InGaZnO4 (P2/m, No. 10), defect pair of Ga on the Zn site and Zn on the Ga site, host with row-type Ga–Zn order, defect in charge state q = 0 by r2SCAN -> Bader charge of one O atom 4.3 Å from the defect center -1.31 e, Bader charge of one Zn atom 4.3 Å from the defect center 1.32 e
(111) surface of TiN with a full oxygen overlayer where the next nitrogen layer would lie and hydrogen on every third oxygen atom, O atom (bonded to O, and to Ti of the surface; one of 2 alike) of intact adsorbed O2, adsorbate coverage of 1.08 per nm² by r2SCAN on r2SCAN+rVV10 geometries (remark: an idealized termination; at best metastable, as a reacted form is lower; a bond of the surface opens) -> atoms-in-molecules (AIM) charge on O in the ground state -0.52 e, final-state partial charge on O from Bader analysis, including the charge of the core hole -0.38 e, ΔN_Bader of the adsorbate (core-hole state minus ground state, overestimates charge transfer) 0.80, full span of initial-state O 1s XPS shifts within the set of like atoms (highest − lowest) 0.16 eV
quartz (SiO2) (P3_221, No. 154), oxygen–silicon divacancy, in the q = -2 charge state by r2SCAN -> Bader charge of one O atom 4.7 Å from the defect center -1.59 e, Bader charge of one O atom 4.8 Å from the defect center -1.61 e, Bader charge of one Si atom 4.9 Å from the defect center 3.23 e, Bader charge of one O atom 5.6 Å from the defect center -1.61 e, Bader charge of one O atom 6.0 Å from the defect center -1.62 e, Bader charge of one Si atom 6.2 Å from the defect center 3.22 e
clean CoSi2(111) with the surface stacking sequence Si/Co/Si, O atom (bonded to 2 Si of the surface) of reacted O3 (split into 2 × O (on Si) and O (on Co and Si)), adsorbate coverage of 0.91 per nm² by r2SCAN on r2SCAN+rVV10 geometries (remark: other products may be lower) -> atoms-in-molecules (AIM) charge on O in the ground state -1.61 e, final-state partial charge on O from Bader analysis, including the charge of the core hole -0.97 e, ΔN_Bader of the adsorbate (core-hole state minus ground state, overestimates charge transfer) 0.38
monoclinic HfO2 (P2_1/c, No. 14), defect pair of a H interstitial and a N interstitial, in the q = +2 charge state by r2SCAN -> average net Bader charge of 2 oxygen atoms at a distance of 2.9 Å from the defect centre -1.35 e, average net Bader charge of 2 hafnium atoms at a distance of 3.0 Å from the defect centre 2.65 e, Bader charge of one Hf atom 3.2 Å from the defect center 2.65 e, Bader charge of one O atom 3.3 Å from the defect center -1.35 e, Bader charge of one O atom 3.4 Å from the defect center -1.35 e, Bader charge of one Hf atom 3.8 Å from the defect center 2.65 e
hydroxylated MgO(111), with 13.1 bridging OH per nm², surface O atom (bonded to H and 3 Mg, and to Mg of the adsorbate; 0.1 Å above the adsorbate-free surface's top heavy atom; one of 2 alike) beside the adsorbed product of the step O-Mg(C5H5)* + H2O → O-Mg(OH)* + CpH (earlier: MgCp2 binds at O-H and loses Cp as CpH), coverage 1.09 per nm² by r2SCAN on r2SCAN+rVV10 geometries (remark: the product may have lower forms) -> atoms-in-molecules (AIM) charge on O in the ground state -1.49 e, final-state partial charge on O from Bader analysis, including the charge of the core hole -0.89 e, full span of initial-state O 1s XPS shifts within the set of like atoms (highest − lowest) 0.11 eV
bixbyite In2O3 (Ia-3), Cl on O's site, charge +1 by r2SCAN -> average net Bader charge of 2 oxygen atoms at a distance of 3.0 Å from the defect centre -1.28 e, average net Bader charge of 2 oxygen atoms at a distance of 3.1 Å from the defect centre -1.28 e, Bader charge of one O atom 3.3 Å from the defect center -1.28 e, Bader charge of one O atom 3.4 Å from the defect center -1.29 e, average net Bader charge of 2 oxygen atoms at a distance of 3.6 Å from the defect centre -1.28 e, Bader charge of one O atom 4.3 Å from the defect center -1.27 e
hydroxylated α-Al2O3(0001), with 15.3 bridging OH per nm², surface O atom (bonded to H and 2 Al, and to In of the adsorbate; donating 2 H bonds to O; 0.1 Å above the adsorbate-free surface's top heavy atom) beside the adsorbed product of the step O-H* + InMe3 → O-InMe2* + CH4, coverage 0.73 per nm² by r2SCAN on r2SCAN+rVV10 geometries (remark: the product may have lower forms) -> atoms-in-molecules (AIM) charge on O in the ground state -1.49 e, final-state partial charge on O from Bader analysis, including the charge of the core hole -1.09 e
hydroxylated monoclinic ZrO2(001) surface (7.5 bridging OH/nm²), surface O atom (bonded to H and 2 Zr, and to Mo of the adsorbate; 0.1 Å above the adsorbate-free surface's top heavy atom) beside the adsorbed product of the step O-H* + MoO2Cl2 → O-MoO2Cl* + HCl, adsorbate coverage of 0.93 per nm² by r2SCAN on r2SCAN+rVV10 geometries (remark: the product may have lower forms) -> atoms-in-molecules (AIM) charge on O in the ground state -1.36 e, final-state partial charge on O from Bader analysis, including the charge of the core hole -0.87 e
Ru(0001), with a quarter layer of O in hcp hollows (2×2), surface O atom (bonded to 3 Ru, and to Ti of the adsorbate; 0.4 Å above the adsorbate-free surface's top heavy atom; one of 2 alike) beside reacted TiCl4 (split into Cl3Ti (on O and Ru) and Cl (on Ru)), coverage 0.99 per nm² by r2SCAN on r2SCAN+rVV10 geometries (remark: other products may be lower) -> atoms-in-molecules (AIM) charge on O in the ground state -1.01 e, final-state partial charge on O from Bader analysis, including the charge of the core hole -0.72 e, full span of initial-state O 1s XPS shifts within the set of like atoms (highest − lowest) 0.21 eV
adsorbate-free Si(100) with buckled Si-Si dimers in a p(2×2) arrangement, O atom (bonded to H and C, and to Si of the surface) of intact adsorbed MeOH, adsorbate coverage of 0.85 per nm² by r2SCAN on r2SCAN+rVV10 geometries -> atoms-in-molecules (AIM) charge on O in the ground state -1.36 e, final-state partial charge on O from Bader analysis, including the charge of the core hole -0.88 e, ΔN_Bader of the adsorbate (core-hole state minus ground state, overestimates charge transfer) 0.31
HfZrO4 (Pc), Rh on Hf's site, polar orthorhombic phase, Hf and Zr in alternate (001) planes, charge -1, atom: O with 1 Rh at 1.99 Å and 2 Zr at 2.02 to 2.16 Å, 2.0 Å from the defect by r2SCAN -> QTAIM atomic charge of O in the ground state -1.17 e, Δq_Bader(O) relative to the pristine bulk 0.15 e